First-principles data

Task: estimate the r2SCAN+D3(BJ) result for the (11-20) surface of Al2PSb (R3m) (6.2 Å film).
Answer: theoretical band gap 0.34 eV

Q: What does SevenNet-0 (machine-learned potential) give for a (110)-oriented surface of MnCo2Ni (Pmm2) (6.1 Å thick film)?
A: The surface energy is 1.45 J/m².

Q: What does PBE0@PBE give for a nanosheet of ordered W0.5Mo0.5Te2 (Pmma) (2L)?
A: The ionization potential is 5.20 eV.

Task: estimate the PBE0@PBE result for GeSiO4 (I41md).
Answer: theoretical smallest direct gap 5.761 eV